| Compound | Symmetry | Case | Method | Remark | Result |
|---|---|---|---|---|---|
| H diffusing outward at the Mo(111) surface | - | 1.9 H atoms/nm², from its most stable site up to 2.15 Å deep to that on the surface, no tunneling | BEEF-vdW + harmonic transition-state theory on rescaled rev-vdW-DF2 geometries and vibrations | the same calculation in rev-vdW-DF2 missed its lab check; run without spin, though it may be magnetic | log₁₀[k(200 °C)/s⁻¹] 9.4; log₁₀[k(300 °C)/s⁻¹] 10.1; log₁₀[k(400 °C)/s⁻¹] 10.6 |
| Al$_{2}$Sc | Fd$\bar{3}$m | freestanding [110]-oriented nanowire, 0.62 nm in diameter,, 9 atoms per repeat, as Al6Sc3 | PBEsol on rescaled r2SCAN geometries | functionals differ widely on its moments | N(E$_{F}$) 0.771 states/(eV atom) |
| CHC(O)CHCC* + O* → CCCHC(C)O* + OH* step on the (100) surface of Rh | - | - | harmonic transition-state theory on rev-vdW-DF2 | this method missed its lab check on barriers | log₁₀(k$_{1}$/s⁻¹), forward step, per site with θ = 1 for each adsorbed reactant, T = 200 °C 5.3; log₁₀(k$_{1}$/s⁻¹), forward step, per site with θ = 1 for each adsorbed reactant, T = 300 °C 6.7; log₁₀(k$_{1}$/s⁻¹), forward step, per site with θ = 1 for each adsorbed reactant, T = 400 °C 7.7; log10 of the reverse rate constant in s⁻¹ at 300 °C, per site at unit coverages 5.4 |
| Zn–S bond cleavage in Zn(OH)(H$_{2}$O)$_{2}$-SH (a cluster model of ZnS) by HBr in aqueous solution | - | 3 further explicit waters, etchant at 1 mol/L, its parts already together, direct path with no adduct | ωB97M-V/SMD//B3LYP-D4 | this method missed its lab check; the change with temperature is unreliable; the metal has fewer neighbors than in many solids, so may react far more easily than its film; the metal may hold too few waters; ωB97M-V's barriers on metals are below measured ones | Gibbs energy of activation at 80 °C taken as the largest increase from the reactants or any preceding minimum on or off the reaction path 58.3 kJ mol⁻¹; log10 of the pseudo-first-order Eyring rate constant per bond in s⁻¹ at 80 °C and 1 mol/L preassociated etchant 4.2 |
| the aqueous equilibrium [CeF4(H2O)3]⁻ ⇌ [CeF4(OH)(H2O)]²⁻ + H2O + H⁺ | - | - | PBE0-D3(BJ)/SMD//B3LYP-D4 with 12 explicit outer waters | the same calculation in ωB97M-V/SMD missed its lab check; the method's mean absolute error on like measurements is 2.2 log units | pKa value at 25 °C 9.6 |
| hafnium zirconate | Pc | W at the Hf position next to an O-site vacancy, polar orthorhombic phase, Hf and Zr in alternate (001) planes, charge +1, spin 1/2, on the O site with 2 Hf and 2 Zr at a mean 2.19 Å, about C1 symmetry, nucleus: W with 6 O at 1.94 to 2.16 Å, part of the defect and with the most spin | DD-PBE0 on HSE06 geometries | transition-metal guests' couplings missed their lab check; the orbital term is left out, and may be large; the isotropic part lacks core polarization | anisotropic ¹⁸³W hyperfine coupling constant b (A∥ = a + 2b) -32.5 MHz |
| niobium monoarsenide | I4$_{1}$md | freestanding 0.69 nm (100) film, 4 atomic layers, with 2.4 Cl atoms/nm² adsorbed in an ordered layer on the top face, 300 K, current along [010] | DFT (r2SCAN) | not checked against measurements; a slightly lower magnetic state may exist | ballistic Landauer conductance per unit width at μ − E$_{F}$ = -0.2 eV 3.48 G₀/nm; ballistic Landauer conductance per unit width at μ − E$_{F}$ = -0.1 eV 2.69 G₀/nm; ballistic Landauer conductance per unit width at μ − E$_{F}$ = +0.1 eV 3.33 G₀/nm; ballistic Landauer conductance per unit width at μ − E$_{F}$ = +0.2 eV 3.08 G₀/nm |
| densified a-SiO$_{2}$ | - | reaction Si-O + H2 → Si-H + H-O of one molecule with one Si-O bond, at one 1.65 Å bond picked for a low transition state, with the attacked Si bonded to 4 O, and the leaving O to 2 Si at an angle of 124° to the bond, with the molecule beside it, before it reacts | r2SCAN+rVV10 | the glass is a bond-switching model | net Bader charge of the silicon atom under attack 3.25 e; Bader charge on the leaving O atom -1.63 e; q$_{Bader}$(attacking H of the molecule) 0.01 e; Bader charge q(H) of the transferred atom 0.00 e |
| reaction Ir(MeCp)(chd)* + O* → Ir(cyclo[CH2CHCHCHCHCH])(MeCp)* + OH* on Ir(100) | - | chd: 1,3-cyclohexadiene | r2SCAN+rVV10//rev-vdW-DF2 | this method puts whole depositions too far uphill; an adsorbate's ring lies on the surface, and has nearly left its metal; a bond is so stretched that an adsorbate may be little more than its pieces | reaction energy with each species adsorbed separately -1.53 eV |
| amorphous Ta$_{2}$O$_{5}$ surface with OH at an areal density of 4.7 nm⁻² | - | O atom (bonded to H and C; donating an H bond to O) of intact adsorbed acetic acid, coverage 0.79 per nm² | HSE06 ΔSCF on r2SCAN+rVV10 geometries | its lab check passed, but had no case like this; one small patch, and a learned potential made the glass; the surface is metastable, as it has a lower form; at best metastable, as a reacted form is lower | O 1s core ionization energy (relative to the vacuum level of the surface with no adsorbate, calibrated using one experimental peak) 538.70 eV; ΔE$_{B}$(O 1s) relative to the substrate line 3.39 eV |
| VSi2 | P6222 | Br trapped at a vacancy of Si, Br next to 5 V and 9 Si | PBEsol on rescaled r2SCAN geometries | not checked against measurements; the lowest interstitial has a host atom off its site, which may take a high barrier to reach; in the undisturbed crystal it would dissolve less, bind to vacancies much more strongly and perhaps move faster | interstitial Br–vacancy binding energy without zero-point correction (positive = attractive) 6.93 eV; Br–vacancy binding energy (relative to interstitial Br, positive for attraction, with r2SCAN ZPE correction) 6.93 eV |
| amorphous InGaO_x (In/Ga = 1/5) | - | O atom (neighbours Ga at 1.85 Å (which has 4 O), Ga at 1.91 Å (5 O), Ga at 1.97 Å (4 O)), defect-free, quenched sample 2, 1 eV broadening, energy scale calibrated to ZnO's measured peak | r2SCAN with a full core hole | such values missed their lab check; a learned potential made the glass | O K-edge absorption onset at a cross section of 0.25 Mb 532.71 eV; absorption-weighted mean photon energy ⟨E⟩ at the O K edge from 528 to 548 eV 538.62 eV; E$_{peak}$ of the O K-edge absorption (single peak) 534.8 eV |
| amorphous phase of GeS$_{2}$ | - | reaction Ge-S + HCl → Ge-Cl + H-S of one molecule with one Ge-S bond, at one 2.27 Å bond picked as typical, with the attacked Ge bonded to 4 S, and the leaving S to 2 Ge at an angle of 82° to the bond | r2SCAN on r2SCAN+rVV10 geometries | not checked against measurements; a learned potential made the glass | energy of the pre-reaction complex relative to the gas-phase molecule and the bare glass -0.10 eV |
| vacant O site near the interface of the Hf$_{0.5}$Zr$_{0.5}$O$_{2}$/SiO$_{2}$ stack on the (001) face of Si | - | 2.2 Å into the amorphous SiO2 from interface 4, the lower (001) face of Si against SiO2, at a site bonded to 2 Si | HISS | one site in one model; shallow levels aren't counted | defect charge stable across the Si bandgap 0.00 e |
| monoclinic ZrO2 | P21/c | Ta on Zr's site next to interstitial H, charge +1, spin 1/2, about C1 symmetry, nucleus: Zr with 7 O at 2.05 to 2.25 Å, 3.4 Å from the atom with the most spin | hybrid DFT (HSE06) | hardly checked against measurements for such a metal; this charge is never the stable one; the isotropic part is numerically unsure by about 3 MHz; the isotropic part lacks core polarization | isotropic hyperfine parameter a for zirconium-91 -12.6 MHz |
| gaseous ZrCl4(NCMe) | - | name: (acetonitrile)tetrachlorozirconium | ωB97M-V//ωB97X-D3(BJ) | - | anion energy at the rearranged equilibrium geometry minus that at the neutral geometry -0.67 eV |
| (0001)-oriented β-Si$_{3}$N$_{4}$ with 6.0 NH$_{2}$ and 6.0 NH surface species per nm² | - | band of the rock of CH3 bonded to N (the 3rd highest in wavenumber of 3 such; 2 modes per cell) at the reacting site after the step N-H* + Mo(NtBu)2(NMe2)2 → N-Mo(NtBu)2(NMe2)* + HNMe2, 1.5 nm² cell | r2SCAN+rVV10 | such values missed their lab check in r2SCAN+rVV10; the product may have lower forms | minimum harmonic wavenumber among the band's modes 1068 cm⁻¹; highest harmonic normal-mode frequency within the band 1094 cm⁻¹ |
| amorphous In2O3 | - | O atom (bonded to 4 In; 3.66 Å from the defect) at interstitial H (charge -1; as a hydroxyl; nearest metals In at 2.3 Å, In at 2.7 Å, In at 2.7 Å, In at 2.8 Å and In at 3.1 Å) | DFT (r2SCAN) | not checked against measurements; a learned potential made the glass; it may ionize in a larger cell; metals trap two of the electrons, and in HSE06 such forms are almost never as stable as charge +1; includes a lasting rearrangement of the glass; without the cell's charged background, about 0.2 eV higher per unit of positive charge; with the core hole its sign may differ | O 1s BE shift (initial state only) vs. mean O BE of the defect-free film -0.49 eV; initial-state O 1s core-level binding energy shift relative to the same atom in the defect-free structure -0.05 eV |
| first transition state in the aqueous oxidation of the Si-H bond of Si(OH)-H on an edge of a ten-atom cage cut from silicon and capped with H, as on a (100) face (a cluster model of silicon) by ClO⁻ | - | 3 further explicit waters, etchant at 1 mol/L, multistep oxidation; at this point: Si-O forms | B3LYP-D4/C-PCM | - | silicon–hydrogen separation along the bond to the leaving group 1.484 Å; magnitude of the imaginary wavenumber 74 cm⁻¹; interatomic distance r(Si-O) for the developing bond 2.068 Å; angle between the forming bond and the leaving-group bond 82 deg |
| Gd-substituted polar orthorhombic HfO$_{2}$ with Gd on 6.25% of cation sites and 1.56% of the O sites vacant to compensate it | - | (111) film at -3% biaxial strain, one quasi-random Hf30Gd2O63 cell, uniform polarization reversal with oxygen crossing the cation planes, through Pbcm | DFT (r2SCAN) | not checked against measurements | ferroelectric switching barrier 150.1 meV per formula unit; relative energy of the reversed state (initial state = 0, dopants not redistributed) 12.4 meV per formula unit; P$_{s}$ along c (ΔP/2) 67.1 μC cm⁻² |
| fluorinated monoclinic HfO$_{2}$(001) surface with 7.6 bridging fluorine atoms per square nanometre | - | recoil ejection of Hf from the surface, kick 50° from the outward normal at a random open azimuth to the Hf atom, which has 4 Hf-O and 2 Hf-F bonds to the surface and lies 1.13 Å below the highest atom, 1.06 nm² cell at 0 K, one trajectory after a recoil of 36.23 eV, the departing fragment being the kicked atoms with any ligands that hung on them, less any that have broken away | r2SCAN molecular dynamics | may be off, as the trajectory didn't conserve energy well | peak binding force on the escaping fragment 7.52 eV/Å; Δz at F$_{max}$ for the departing fragment 2.36 Å |
| In-Ga-Zn oxide (amorphous, 2:1:3 metal atomic ratio) | - | Zn atom (bonded to 3 O at 1.89 to 1.93 Å), defect-free, quenched sample 7 | r2SCAN with semicore states | such values missed their lab check; a learned potential made the glass | electric quadrupole interaction constant C_Q(⁶⁷Zn) 53.5 MHz |
| the reaction SiH3Cl* → SiH2Cl* + H* on Co/Si-terminated CoSi(100) precovered with 4.3 PF3 per nm² | - | 1.17 nm² cell | harmonic transition-state theory on rev-vdW-DF2 | this method missed its lab check on clean surfaces' barriers; it may split as it lands | log10 of the forward rate coefficient in s⁻¹ at 200 °C 11.9; log10 of the forward rate coefficient in s⁻¹ at 300 °C 12.0; log10 of the forward rate coefficient in s⁻¹ at 400 °C 12.2 |
| wurtzite gallium mononitride | P6$_{3}$mc | Ca at the Ga position next to F at the N position, charge +1, atom: N with 3 Ga at 1.89 to 1.90 Å and 1 Ca at 2.21 Å, 2.2 Å from the defect | PBEsol ΔSCF on r2SCAN geometries | such values missed their lab check | N 1s core-level shift (CLS) referenced to the ideal bulk crystal -0.56 eV |
| amorphous InGaZnO$_{4}$ with a low mass density of 4.75 g cm⁻³ | - | O atom (bonded to 2 Ga and 1 Zn; 2.95 Å from the defect) at an O vacancy with one H 4.1 Å away (charge +1; as H on metal; the missing O was bonded to 2 Ga and 1 Zn; the metals nearest to the vacant site are Zn at 2.0 Å, Ga at 2.5 Å, Ga at 3.3 Å, In at 3.6 Å and In at 3.7 Å) | DFT (r2SCAN) | not checked against measurements; a learned potential made the glass; includes a lasting rearrangement of the glass; without the cell's charged background, about 0.2 eV higher per unit of positive charge; with the core hole its sign may differ | O 1s BE shift (initial state only) vs. mean O BE of the defect-free film 0.11 eV; initial-state O 1s core-level binding energy shift relative to the same atom in the defect-free structure -0.15 eV |
| P-4m2 GaAlAs$_{2}$ doped with 1.4×10²¹ cm⁻³ Cd (12.5% of the Ga sites) | - | ordered alloy, periodic array of neutral dopants, at the undoped r2SCAN lattice, no spin-orbit coupling | HSE06 on r2SCAN geometries | not checked against measurements | hole–dopant scattering potential (rms matrix element × cell volume) for states 0.78 Å⁻¹ apart and 0.23 eV from the band edge 94 eV Å³ |
| Ga$_{2}$O$_{3}$ (amorphous) | - | O atom (bonded to 3 Ga; 3.19 Å from the defect) at interstitial H (charge +1; as a hydroxyl; nearest metals Ga at 2.4 Å, Ga at 2.5 Å, Ga at 2.7 Å, Ga at 3.0 Å and Ga at 3.5 Å) | HSE06 on r2SCAN geometries | such values missed their lab check; a learned potential made the glass; includes a lasting rearrangement of the glass | electric quadrupole coupling constant C_Q of the O-17 nucleus 6.03 MHz |
| diamond-cubic germanium | Fd$\bar{3}$m | substitutional W, at the measured lattice, charge -1, spin 1/2, about D2d symmetry | DD-PBE0 on HSE06 geometries | - | net spin magnetization summed over all Ge sites 0.20 electrons; net spin magnetization summed over all W sites 0.80 electrons |
| single Zn atom adsorbed on clean TiN(100) | - | unreacted with the surface | r2SCAN+rVV10 | this method missed its lab check | energy gain on adsorption of an isolated atom, E(slab) + E(free atom) − E(adatom/slab) 0.41 eV |
| hydroxylated wurtzite ZnO(10-10), with 3.0 terminal OH, 3.0 bridging OH and 3.0 H2O per nm² | - | Mo atom (in F6Mo; bonded to 6 F, and to O of the surface) of reacted MoF6 (turned into F6MoO (with O from the slab, on Zn)), coverage 0.75 per nm² | PBEsol ΔSCF on r2SCAN+rVV10 geometries | not checked against measurements; other products may be lower; less sure, as electrons probably drifted into a level that the hole pulls down; less sure for a transition metal in a compound | Mo 3d5/2 BE shift from Mo with 6 bonded F neighbors in MoF$_{6}$ vapor -4.95 eV |
| the gas-phase abstraction Ti(CH3)Cl3 + H → Ti(CH2)Cl3 + H2 | - | - | ωB97X-D3(BJ) | - | ΔS$_{r}$(T = 298 K, P = 1 bar) 42.8 J/(mol K); ZPE contribution to the enthalpy of reaction -7.8 kJ mol⁻¹ |
| interfacial Mo in the Ru(0001)/β-Si$_{3}$N$_{4}$(0001) coincidence-lattice supercell | - | one solute atom per 1.58 nm², matched at 25:3 surface cells, rotated by 30°, Si3N4 strained by 2.6% and 2.6% | DFT (r2SCAN) | not checked against measurements; an idealized interface, with no sites tried inside the Si3N4; the fracture surfaces are metastable; includes a transfer of charge that parted faces wouldn't have | E$_{seg}$^FS, solute from a bulk substitutional site in Ru to the Si$_{3}$N$_{4}$ fracture surface (negative = binding) 1.18 eV |